Simulation summary

We ran HSE06 ΔSCF on r2SCAN geometries on Ni in an interstitial position in GaAs (gallium(III) arsenide) (charge 0, atom: As with 1 Ni at 2.39 Å and 4 Ga at 2.44 to 2.52 Å, 2.4 Å from the defect) (remark: such values missed their lab check; one k-point can split like atoms by about 0.3 eV) and found that its E_B(As 3d) − E_B(As 3d, perfect crystal) is -0.08 eV.